[SG4] (11-20) CaAu2Al surface (R-3m), film 8.9 angstroms in thickness: work function = 3.89 eV
[DFT (r2SCAN)] In4Sb3Se (I-42m), neutral indium on the antimony site (In_Sb) (site 1 of 2), periodic cell with 32 atoms: mean outward shift of the defect site's first shell of neighbours = -0.092 Å, largest shift of a host atom = 0.092 Å
[DFT (r2SCAN)] CoPtSi (P4/nmm): density of states within about 0.4 eV of the Fermi level = 0.788 states/eV per atom
[PET-OMAD-S (machine-learned potential)] CdZn2Se3 (Cc), iodine incorporated on the selenium sublattice (I_Se) (site 3 of 3), 1 out of 18: substitution energy = 0.62 eV